{"compound": "tetragonal barium palladium bismuth arsenide (BaPd4BiAs2)", "space_group": "P4/mmm", "method": "r²SCAN", "calculated band gap with spin-orbit coupling [eV]": 0.00}
{"compound": "orthorhombic La-Co-Zn compound La7Co2Zn2", "space_group": "Cmmm", "method": "r²SCAN", "mean Bader basin volume (La) [Å³]": 28.9, "mean Bader basin volume (Co) [Å³]": 25.3, "mean Bader basin volume (Zn) [Å³]": 32.6}
{"compound": "monoclinic strontium magnesium uranium oxide (Sr2MgUO6)", "space_group": "P21/c", "method": "r2SCAN with spin–orbit coupling", "valence spin splitting [meV]": 0.00, "valence spin splitting coefficient α [eV Å]": 0.00, "conduction spin splitting [meV]": 0.00, "conduction spin splitting coefficient α [eV Å]": 0.00}
{"compound": "monoclinic BiZnO2I", "space_group": "P21/m", "method": "r2SCAN shifted to the HSE06 gap with spin–orbit coupling", "refractive index at long wavelengths": 2.29, "electronic permittivity": 5.23, "refractive index at 589 nm": 2.42, "birefringence at long wavelengths": 0.135, "birefringence at 589 nm": 0.165, "Abbe number": 12}
{"compound": "monoclinic Li6H5F", "space_group": "C2/m", "method": "HSE06", "calculated band gap [eV]": 4.96}
{"compound": "RbTiVBr6", "space_group": "C2/c", "method": "HSE06", "calculated band gap [eV]": 2.22}
{"compound": "orthorhombic CaMn2AsN", "space_group": "Cmcm", "method": "HSE06", "calculated band gap [eV]": 1.47}
{"compound": "triclinic PaHBr6", "space_group": "P-1", "method": "r2SCAN+rVV10", "calculated least direct gap with spin-orbit coupling [eV]": 1.99}
{"compound": "tetragonal Fe-Co compound Fe2Co", "space_group": "P4/mmm", "method": "r²SCAN", "magnetisation [T]": 2.49, "spin polarisation at Fermi level [%]": -29, "experimental value": "Fe2Co (phase not stated): saturation magnetisation = 2.43 T (298 K, saturation induction, approximate composition)"}
{"compound": "tetragonal Fr2HF", "space_group": "I41/amd", "method": "r2SCAN+rVV10 shifted to the HSE06 gap", "refractive index at long wavelengths": 1.72, "electronic permittivity": 2.97, "refractive index at 589 nm": 1.76, "birefringence at long wavelengths": 0.026, "birefringence at 589 nm": 0.036, "Abbe number": 22}
{"compound": "TiCu2P2", "space_group": "P-3m1", "method": "r²SCAN", "mean interband ε2 from 800 to 2500 nm": 28}
{"compound": "tetragonal Pd-In-Sn compound Pd15InSn4", "space_group": "P4/mmm", "method": "r²SCAN", "unscreened plasma energy of free electrons [eV]": 2.94, "least unscreened plasma energy over polarisations [eV]": 2.46, "plasmonic quality −ε1/ε2 at 633 nm": 0.35, "sunlight absorbed by an opaque piece [%]": 36, "daylight through a 10 nm film [%]": 16, "width of hyperbolic range [eV]": 0.00}
{"compound": "tetragonal radium beryllium arsenide (RaBe2As2)", "space_group": "I4/mmm", "method": "r²SCAN", "electron density of states mass [m_e]": 0.65, "effective density of conduction states at 300 K [per cm³]": 1.3e+19, "distance to the next conduction band [eV]": 0.13, "hole mass [m_e]": 0.36, "hole density of states mass [m_e]": 0.89, "effective density of valence states at 300 K [per cm³]": 2.1e+19}
{"compound": "Gd2Hf2O5S2", "space_group": "I4/mmm", "method": "r²SCAN", "Curie Weiss temperature [K]": -6.4}
{"compound": "PtSnSi", "space_group": "R-3m", "method": "r²SCAN", "wavelength (dip in reflectance) [nm]": 490, "reflectance (dip in reflectance) [%]": 54}
{"compound": "tetragonal potassium gold bromide (K2AuBr7)", "space_group": "I4/mmm", "method": "r2SCAN+rVV10", "energy above hull [meV/atom]": 72, "cohesive energy [eV/atom]": 2.45, "density [g/cm³]": 4.00, "formation energy with spin-orbit coupling [eV/atom]": -0.844}
{"compound": "orthorhombic Pr2Ta3O8Se2", "space_group": "Pnnm", "method": "r²SCAN", "formation energy [eV per atom]": -3.00}
{"compound": "rhombohedral magnesium platinum oxide (Mg2Pt3O8)", "space_group": "R-3m", "method": "r²SCAN", "bulk modulus [GPa]": 145}
{"compound": "C21H19N3O4", "space_group": "P1", "method": "r2SCAN with spin–orbit coupling", "valence spin splitting [meV]": 0.00, "conduction spin splitting [meV]": 0.00}
{"compound": "tetragonal Hf-Fe-Co compound Hf5FeCo4", "space_group": "P4/mmm", "method": "r²SCAN", "site moments (Fe) [μB]": 1.26}
{"compound": "Sc7Au2Te2", "space_group": "Imm2", "method": "r²SCAN", "nearest neighbours (Sc–Au) [Å]": 2.73, "nearest neighbours (Sc–Te) [Å]": 2.92}
{"compound": "orthorhombic calcium indium aluminum oxide (Ca2InAlO5)", "space_group": "Cmc21", "method": "r²SCAN", "hole mass (along c) [m_e]": 1.9, "hole mass (along a) [m_e]": 4.4, "hole mass (along b) [m_e]": 11}
{"compound": "Li6NBr3", "space_group": "Ibca", "method": "r²SCAN", "mean Bader basin volume (Li) [Å³]": 3.8, "mean Bader basin volume (N) [Å³]": 33.6, "mean Bader basin volume (Br) [Å³]": 42.9}
{"compound": "orthorhombic C3H6KO7P", "space_group": "P212121", "method": "HSE06", "calculated band gap [eV]": 6.71}
{"compound": "monoclinic K3Sb2(NO3)2F7", "space_group": "C2/m", "method": "r²SCAN", "mean Bader charge (K) [e]": 0.91, "mean Bader charge (Sb) [e]": 2.20, "mean Bader charge (N) [e]": 0.89, "mean Bader charge (O) [e]": -0.59, "mean Bader charge (F) [e]": -0.76}
{"compound": "trigonal cesium lead chromium chloride (CsPbCrCl6)", "space_group": "P312", "method": "r2SCAN+U+rVV10", "mean spins with what they induce (Cr) [μB]": 3}
{"compound": "Ca2CuGe3", "space_group": "Pmm2", "method": "r²SCAN", "plasma frequency [eV]": 3.20, "rms Fermi velocity [×10⁵ m/s]": 5.59, "resistivity times mean free path [×10⁻¹⁶ Ω m²]": 28.5, "lowest plasma frequency [eV]": 2.85, "highest plasma frequency [eV]": 3.43, "resistivity times mean free path along best axis [×10⁻¹⁶ Ω m²]": 25.9}
{"compound": "triclinic FeOF3", "space_group": "P-1", "method": "r2SCAN+U+rVV10", "mean Bader basin volume (Fe) [Å³]": 7.3, "mean Bader basin volume (O) [Å³]": 15.6, "mean Bader basin volume (F) [Å³]": 14.6}
{"compound": "BaCe(PO4)2", "space_group": "C2", "method": "r2SCAN shifted to the HSE06 gap", "onset of direct absorption at 1 per μm [eV]": 3.10, "calculated onset above band gap [eV]": 0.06, "onset of direct absorption at 10 per μm [eV]": 3.29, "direct absorption at 589 nm [per μm]": 0.00, "efficiency of an ideal solar cell 0.5 μm thick by direct absorption [%]": 3.5}
{"compound": "monoclinic C8H17N5O5Zn", "space_group": "C2", "method": "r2SCAN+rVV10 shifted to the HSE06 gap", "refractive index at 589 nm (at 20° from c)": 1.56, "refractive index at 589 nm (along b)": 1.65, "refractive index at 589 nm (at 19° from a)": 1.67}
{"compound": "hexagonal palladium indium germanide (PdIn6Ge2)", "space_group": "P-62m", "method": "r²SCAN", "interband ε2 (0.5 eV)": 108, "interband ε2 (0.75 eV)": 118, "interband ε2 (1 eV)": 86, "interband ε2 (1.25 eV)": 63, "interband ε2 (1.5 eV)": 49, "interband ε2 (2 eV)": 28}
{"compound": "orthorhombic lanthanum palladium silicide (La2Pd3Si5)", "space_group": "Ibam", "method": "r²SCAN", "colour CIELAB (L*)": 76, "colour CIELAB (a*)": 0.00, "colour CIELAB (b*)": 2, "colour CIELAB (C*)": 2}